DFT results

We ran DFT-r2SCAN on ScSbO4 (C2/m) and found that its static dielectric constant is 10.